CH₂CH* + O* → C₂H₂* + OH* step on the (100) surface of Ir; rev-vdW-DF2; C-H distance in the transition state (breaking bond): 1.31 Å; H-O distance in the transition state (forming bond): 1.32 Å; magnitude of the transition state's imaginary frequency (rigid slab): 1185 cm-1; net Bader charge on the adsorbate in the transition state: -0.75 e; zero-point correction to the forward barrier: -0.04 eV